Q: What does LDA+SOC give for SnWS2Se2 in P-6m2?
A: The density of states within about 0.2 eV of the Fermi level is 0.302 states/eV per atom.

Task: estimate the BLYP result for W$_4$Mo in #12 (+2.4% biaxial strain in the (100) plane).
Answer: density of states within about 0.2 eV of the Fermi level 0.550 states/eV per atom, energy relative to the unstrained cell 25.05 meV/atom and mean in-plane stress, positive in tension 9.772 GPa

Task: estimate the rVV10 result for ReTiS$_2$Se$_2$ in #156 (at 1.5 GPa).
Answer: density of states within about 0.2 eV of the Fermi level 0.774 states/eV per atom

Q: What does PBE give for PdPtTe2 in Pmmm (+1.5% uniaxial strain along [001])?
A: The density of states within about 0.2 eV of the Fermi level is 0.220 states/eV per atom, the mean Fermi velocity is 4.656 10⁵ m/s, the energy relative to the unstrained cell is 1.363 meV/atom and the uniaxial stress, positive in tension is 0.923 GPa.

Task: estimate the rev-vdW-DF2 result for MoReSe4 in P-6m2 (at 1.5 GPa).
Answer: density of states within about 0.2 eV of the Fermi level 0.574 states/eV per atom

Task: estimate the WC result for TiHfCN in #123.
Answer: density of states within about 0.2 eV of the Fermi level 0.283 states/eV per atom and mean Fermi velocity 6.878 10⁵ m/s

Q: What does LAK give for Ba$_2$TaSnO$_6$ in #123?
A: The density of states within about 0.2 eV of the Fermi level is 0.096 states/eV per atom.

Q: What does r²SCAN give for MoGeC$_2$ in #156?
A: The density of states within about 0.2 eV of the Fermi level is 0.412 states/eV per atom.